[r2SCAN with HSE06 band edges] chalcopyrite CuAlS2 (space group I-42d), S-on-Al antisite defect: unpaired electrons (charge +1) = 0.00, unpaired electrons (charge 0) = 1, unpaired electrons (charge -1) = 0.00, unpaired electrons (charge -2) = 1, unpaired electrons (charge -3) = 0.00
[r2SCAN with HSE06 band edges] Ca(SCN)2 (space group C2/c), Ca vacancy: unpaired electrons (charge 0) = 0.00, unpaired electrons (charge -1) = 1, unpaired electrons (charge -2) = 0.00
[r2SCAN with HSE06 band edges] chalcopyrite BeGeP2, Sb on the Ge site (remark: further charges may be stable): unpaired electrons (charge +1) = 0.00, unpaired electrons (charge 0) = 1
[r2SCAN+rVV10 with HSE06 band edges] K2Mg2AsP (space group P4mm), C on the P site: unpaired electrons (charge +1) = 2, unpaired electrons (charge 0) = 1, unpaired electrons (charge -1) = 0.00
[r2SCAN with HSE06 band edges] B4C (space group Cm), S on C's site, site 2a at 0.2 0 0.99: unpaired electrons (charge +2) = 0.00, unpaired electrons (charge 0) = 0.00, unpaired electrons (charge -1) = 1, unpaired electrons (charge -2) = 0.00
[r2SCAN with HSE06 band edges] monoclinic Sc2O3, O vacancy, Wyckoff site 4i, x = 0.03, y = 0, z = 0.66 (remark: further charges may be stable): unpaired electrons (charge +2) = 0.00, unpaired electrons (charge +1) = 1, unpaired electrons (charge 0) = 0.00
[r2SCAN with HSE06 band edges] wurtz-kesterite Li2ZnSnSe4, Cr on the Sn site: unpaired electrons (charge +1) = 1, unpaired electrons (charge 0) = 2, unpaired electrons (charge -1) = 3
[r2SCAN with HSE06 band edges] Ca4LaO(BO3)3 (space group Cm), N on the O site, Wyckoff position 4b at (0.32, 0.27, 0.95): unpaired electrons (charge +1) = 0.00, unpaired electrons (charge 0) = 1, unpaired electrons (charge -1) = 0.00
[r2SCAN with HSE06 band edges] ordered In0.25Ga0.75N (space group Cm), vanadium on the Ga site, Wyckoff site 2a, x = 0.5, y = 0, z = 0.5: unpaired electrons (charge +2) = 0.00, unpaired electrons (charge +1) = 1, unpaired electrons (charge 0) = 2
[r2SCAN with HSE06 band edges] LiSi2N3 (space group Cmc21), Mg on the Li site: unpaired electrons (charge +1) = 0.00, unpaired electrons (charge 0) = 1, unpaired electrons (charge -1) = 0.00
[r2SCAN+rVV10 with HSE06 band edges] Pt2SnS6 (space group C2/m), S vacancy, site 4i at 0.33 0 0.9 (remark: further charges may be stable): unpaired electrons (charge +2) = 0.00, unpaired electrons (charge +1) = 1, unpaired electrons (charge 0) = 0.00, unpaired electrons (charge -1) = 1
[r2SCAN with HSE06 band edges] YOF (space group Pnma), Zr on Y's site (remark: further charges may be stable): unpaired electrons (charge +1) = 0.00, unpaired electrons (charge 0) = 1
[r2SCAN with HSE06 band edges] Sr3W2O9 (space group C2/c), W self-interstitial (remark: further charges may be stable): unpaired electrons (charge +6) = 0.00, unpaired electrons (charge +5) = 1, unpaired electrons (charge +4) = 0.00, unpaired electrons (charge +2) = 0.00, unpaired electrons (charge +1) = 1, unpaired electrons (charge 0) = 2
[r2SCAN with HSE06 band edges] Li4Ca2MgSi2N6 (space group C2/m), Zn on the Li site: unpaired electrons (charge +1) = 0.00, unpaired electrons (charge 0) = 1, unpaired electrons (charge -1) = 0.00
[r2SCAN+rVV10 with HSE06 band edges] InAl4Sb5 (space group Imm2), Si on Al's site, site 4d at 0 0.4 1.0: unpaired electrons (charge +1) = 0.00, unpaired electrons (charge 0) = 1, unpaired electrons (charge -1) = 0.00
[r2SCAN+rVV10 with HSE06 band edges] BaIn2Se4 (space group Fddd), K on the Ba site, Wyckoff position 8b at (0.12, 0.12, 0.62) (remark: further charges may be stable): unpaired electrons (charge 0) = 1, unpaired electrons (charge -1) = 0.00
[r2SCAN with HSE06 band edges] ordered Ba0.5Ca0.5O (space group Pnma), Li on the Ca site (remark: further charges may be stable): unpaired electrons (charge 0) = 1, unpaired electrons (charge -1) = 0.00
[r2SCAN with HSE06 band edges] Na2HgO2 (space group I4/mmm), C on the O site: unpaired electrons (charge +2) = 0.00, unpaired electrons (charge +1) = 1, unpaired electrons (charge 0) = 0.00
[r2SCAN with HSE06 band edges] Ba2NH (space group R-3m), Sr on the Ba site: unpaired electrons (charge +4) = 2, unpaired electrons (charge +3) = 1, unpaired electrons (charge +2) = 0.00, unpaired electrons (charge 0) = 0.00
[r2SCAN with HSE06 band edges] Lu4Hf3O12 (space group P-1), Hf self-interstitial: unpaired electrons (charge +4) = 0.00, unpaired electrons (charge +3) = 1, unpaired electrons (charge +2) = 0.00, unpaired electrons (charge +1) = 1, unpaired electrons (charge 0) = 2, unpaired electrons (charge -1) = 1
[r2SCAN with HSE06 band edges] Mg6SeS5 (space group C2/m), F on the Se site: unpaired electrons (charge +1) = 0.00, unpaired electrons (charge 0) = 1
[r2SCAN with HSE06 band edges] double perovskite Ba2YSbO6, Zr on the Y site: unpaired electrons (charge +1) = 0.00, unpaired electrons (charge 0) = 1, unpaired electrons (charge -1) = 0.00
[r2SCAN with HSE06 band edges] delta-SrSiO3, N on the O site, Wyckoff site 2i, x = 0.44, y = 0.69, z = 0.86: unpaired electrons (charge +1) = 0.00, unpaired electrons (charge 0) = 1, unpaired electrons (charge -1) = 0.00
[r2SCAN with HSE06 band edges] SbO2F (space group Cc), interstitial H (remark: further charges may be stable): unpaired electrons (charge +1) = 0.00, unpaired electrons (charge 0) = 1